Computed values

According to HSE06, ZnCaBaN2 in I4mm, no. 107 has a lattice constant a of 3.956 Å, a lattice constant c of 12.66 Å, a density of 4.539 g/cm³, a mean distance to the nearest neighbour of 2.078 Å and a mean distance from Ba to its 5 nearest neighbours of 2.753 Å.